First-principles data

| compound | space group | functional | largest principal plasma frequency [eV] | ratio of the largest to the intermediate principal plasma frequency |
|---|---|---|---|---|
| monoclinic TaO2 | C2/m | r²SCAN+rVV10 | 3.30 | 1.5 |